First-principles data

We ran ωB97M-V//PBE0-D3(BJ) on the gas-phase reaction SbH2Ph → SbH2 + Ph (remark: not checked against measurements) and found that its enthalpy of bond dissociation at 298 K is 276.1 kJ/mol, its Gibbs free energy of reaction at 298 K and 1 bar is 231 kJ/mol, its Gibbs free energy of reaction at 500 K and 1 bar is 200 kJ/mol and its Gibbs free energy of reaction at 700 K and 1 bar is 169 kJ/mol.
When the gas-phase reaction SiCl2(OH)2 → SiCl(OH)2 + Cl is calculated with r2SCAN-D4//PBE0-D3(BJ), the enthalpy of bond dissociation at 298 K is 467.1 kJ/mol.
When the gas-phase reaction Rh(iPr-amd)(cod) → Rh(iPr-amd) + cod (cod: 1,5-cyclooctadiene, iPr-amd: N,N'-diisopropylacetamidinato) is calculated with r2SCAN-D4//PBE0-D3(BJ) (remark: not checked against measurements; the functionals disagree widely; a ground state's spin is unsure), the enthalpy of bond dissociation at 298 K is 388.8 kJ/mol.
We ran r2SCAN-D4//PBE0-D3(BJ) on the gas-phase reaction ScCl2(SMe) → ScCl2 + SMe (remark: not checked against measurements) and found that its enthalpy of bond dissociation at 298 K is 353.3 kJ/mol.
When the gas-phase reaction VCl → V + Cl is calculated with CCSD(T)//PBE0-D3(BJ) (remark: a ground state's spin is unsure; a large T1 diagnostic), the enthalpy of bond dissociation at 298 K is 402.0 kJ/mol.
When the gas-phase reaction Hf(NMe2)2(OiPr)2 → Hf(NMe2)2(OiPr) + OiPr is calculated with CCSD(T)//PBE0-D3(BJ) (remark: not checked against measurements), the enthalpy of bond dissociation at 298 K is 518.5 kJ/mol.
When the gas-phase reaction SnMe(NMe2)3 → Sn(NMe2)3 + Me is calculated with ωB97M(2)//PBE0-D3(BJ), the enthalpy of bond dissociation at 298 K is 269.5 kJ/mol.
We ran ωB97M(2)//PBE0-D3(BJ) on the gas-phase reaction Zn(tBu)Cl → ZnCl + tBu (remark: the same calculation in ωB97M-V missed its lab check) and found that its enthalpy of bond dissociation at 298 K is 266.8 kJ/mol.
We ran ωB97M(2)//PBE0-D3(BJ) on the gas-phase reaction As(NCO)3 → As(NCO)2 + NCO (remark: not checked against measurements) and found that its enthalpy of bond dissociation at 298 K is 325.9 kJ/mol.
We ran ωB97M(2)//PBE0-D3(BJ) on the gas-phase reaction SiMe3(OEt) → SiMe2(OEt) + Me and found that its enthalpy of bond dissociation at 298 K is 396.3 kJ/mol.
When the gas-phase reaction Ba(OMe)2 → Ba(OMe) + OMe is calculated with PBE0-D3(BJ) (remark: not checked against measurements), the enthalpy of bond dissociation at 298 K is 363.0 kJ/mol and the ΔS of reaction at T = 298 K and p = 1 bar is 112 J/(mol K).
We ran CCSD(T)//PBE0-D3(BJ) on the gas-phase reaction ZnMe(NHtBu) → ZnMe + NHtBu (remark: not checked against measurements) and found that its enthalpy of bond dissociation at 298 K is 347.6 kJ/mol.